Computed values

| Formula | Space group | System | Method | Remark | Result |
|---|---|---|---|---|---|
| amorphous HfO2 | - | reaction Hf-O + H2O → Hf-OH + H-O of one molecule with one Hf-O bond, at one 2.2 Å bond picked as typical, with the attacked Hf bonded to 6 O, and the leaving O to 4 Hf at angles of 99°, 102° and 105° to the bond, at the transition state | r2SCAN+rVV10 | a learned potential made the glass; other bonds change too; the attacked bond doesn't fully break; a higher saddle may lie on the way | Hf(attacked)–O(leaving) distance 2.35 Å; r(Hf_attacked–O_molecule) 2.06 Å; O(molecule)–H(transferred) distance 1.83 Å; separation between the departing oxygen and the hydrogen being transferred 1.01 Å |
| α-cristobalite SiO2(101) with 4.9 single silanols per nm² | - | surface O atom (bonded to H and Si, and to Hf of the adsorbate; level with the adsorbate-free surface's top heavy atom) beside the adsorbed product of the step O-HfCl3* + glycol → O-HfCl2(OCH2CH2OH)* + HCl (earlier: HfCl4 binds at O-H and loses Cl as HCl), coverage 0.61 per nm² | r2SCAN on r2SCAN+rVV10 geometries | the product may have lower forms | net Bader charge of the oxygen atom in the ground state -1.45 e; Bader charge of O with the core hole (hole charge included) -0.89 e |
| W(110) (clean surface) | - | MoOCl4 adsorbed on a full inhibitor layer of 3-hexyne (bound by hexyne → C6H9* + ½ H2; 3.4 per nm²), less one molecule per cell,, 1.48 nm² cell | transition-state theory on optB88-vdW//r2SCAN+rVV10 | not checked against measurements; with estimated vibrations | Ea(molecular desorption, 400 °C) in the Arrhenius rate law 2.84 eV; base-10 logarithm of the rate constant for desorption of the intact molecule in s⁻¹ at 250 °C -9.4; base-10 logarithm of the rate constant for desorption of the intact molecule in s⁻¹ at 400 °C -3.3; base-10 logarithm of the rate constant for desorption of the intact molecule in s⁻¹ at 550 °C 0.6 |
| bcc Ta | - | - | PBEsol | not checked against measurements | Sharvin conductance per unit area through the (001) plane 1.85 ×10¹⁵ S/m²; Sharvin conductance per unit area through the (110) plane 1.80 ×10¹⁵ S/m²; Sharvin conductance per unit area through the (111) plane 1.81 ×10¹⁵ S/m²; mean ballistic G/A, averaged over all planes 1.82 ×10¹⁵ S/m² |
| Σ3 (111)[1-10] symmetric tilt grain boundary in rock-salt ZrN | - | - | LAK + Landauer transport | the same calculation in r2SCAN missed its lab check on pure metals' clean boundaries | areal resistance 0.737 fΩ m²; mean probability of electron backscattering at the interface 46.2 %; Landauer conductance per unit area 0.6267 ×10¹⁵ S/m² |
| gaseous TiF3Cl | - | name: chlorotrifluorotitanium | ωB97M-V without VV10//ωB97X-D3(BJ) | not checked against measurements | static electronic polarizability (αxx + αyy + αzz)/3 7.10 Å3 |
| 4H-SiC | P63mc | S on C's site, in its lowest form at each charge | HSE06 | not checked against measurements | thermodynamic transition level ε(+1/0) relative to the valence band maximum at a hydrostatic volumetric strain of -1.5% 2.755 eV; thermodynamic transition level ε(+1/0) relative to the valence band maximum at a hydrostatic volumetric strain of +1.5% 2.712 eV; thermodynamic transition level ε(+1/0) relative to the valence band maximum under -2% biaxial strain in the (001) plane 2.711 eV; thermodynamic transition level ε(+1/0) relative to the valence band maximum under +2% biaxial strain in the (001) plane 2.552 eV; defect level E(+1/0) − Ev in the most stable orientation, uniaxially stressed along [100] to -1% strain 2.661 eV; defect level E(+1/0) − Ev in the most stable orientation, uniaxially stressed along [100] to +1% strain 2.672 eV |
| sapphire (Al2O3) | - | interstitial Si atom (Si_i), in the lowest form on its migration path | PBEsol | not checked against measurements | relaxation volume of the defect with charge 0 28.0 Å3 |
| low-density amorphous InGaZnO4 (4.75 g/cm³) | - | O atom (bonded to 1 In, 1 Ga and 1 Zn at 1.85 to 2.04 Å), defect-free, quenched sample 6 | r2SCAN | such values missed their lab check; a learned potential made the glass | electric quadrupole coupling constant C_Q of the O-17 nucleus 5.35 MHz; ηQ 0.79 |
| gaseous MoCp(CO)2 | - | name: dicarbonyl(cyclopentadienyl)molybdenum | B2GP-PLYP-D3(BJ)//ωB97X-D3(BJ) | not checked against measurements | E(neutral) − E(anion) with both at the neutral equilibrium geometry 1.61 eV; adiabatic electron affinity EA_ad 1.86 eV |
| non-crystalline In–Ga–Zn oxide with [In]:[Ga]:[Zn] = 1:1:4 | - | Zn atom (bonded to 4 O; 3.55 Å from the defect) at interstitial H (charge -1; as H on metal; nearest metals Ga at 1.6 Å, In at 2.2 Å, Zn at 2.5 Å, In at 3.4 Å and Ga at 3.5 Å) | LAK on r2SCAN geometries | such values missed their lab check; a learned potential made the glass; usually not the lowest form at this charge; includes a lasting rearrangement of the glass | ⁶⁷Zn quadrupole coupling constant (C_Q) 9.9 MHz |
| amorphous SiOCN with 11% H | - | - | DD-PBE0 on r2SCAN+rVV10 cells | the glass is a bond-switching model | calculated E_gap with localized tail states counted 7.36 eV |